Computed values

Ba₂Ru₃O₁₀ (space group P-1, triclinic)
functional: r2SCAN+D3(BJ)
density of states within about 0.4 eV of the Fermi level: 0.559 states/eV per atom